Computed values

compound & space group & system & theory & remark & result \\
\hline
monoclinic ordered NbTe$_{1.5}$Se$_{1.5}$ & Pm, No. 6 & - & TM & doubtful: it includes the strain energy of another functional's geometry & ΔH$_{mix}$ relative to NbTe$_3$ (P21/m) and NbSe$_3$ (P21/m) 13.15 meV per atom \\
cubic CoV & Pm$\bar{3}$m, No. 221 & aluminum-on-cobalt substitution, sublattice concentration 1/16 & DFT (r2SCAN) & - & substitutional energy 0.16 eV \\